{"formula": "La₃Pt₄ intermetallic", "sg": "R3̄", "case": "lanthanum-site lutetium (Lu_{La}), 1 out of 12", "xc": "r²SCAN", "lattice constant a [Å]": 13.84, "lattice constant c [Å]": 5.817, "mean distance from the doped site to its 10 nearest neighbours [Å]": 3.078, "change in volume per atom [%]": -1.448}
{"formula": "Cr1 Ge2 Li1 O6", "sg": "C2/c", "xc": "HSE06", "lattice constant a [Å]": 10.13, "lattice constant b [Å]": 8.609, "lattice constant c [Å]": 5.498, "density [g/cm³]": 4.465, "mean distance to the nearest neighbour [Å]": 1.787, "β of the conventional cell [°]": 111.3}
{"formula": "beryllium lead zinc sulfide BePbZn₆S₈", "sg": "Cm", "xc": "r²SCAN", "lattice constant a [Å]": 25.52, "lattice constant b [Å]": 3.791, "lattice constant c [Å]": 6.753}
{"formula": "MgTiZn₂ intermetallic", "sg": "P4/mmm", "case": "zinc-site indium (In_{Zn}), 1 out of 16", "xc": "r²SCAN", "lattice constant a [Å]": 4.367, "lattice constant c [Å]": 3.401, "mean distance from the doped site to its 14 nearest neighbours [Å]": 2.998, "change in volume per atom [%]": 1.739}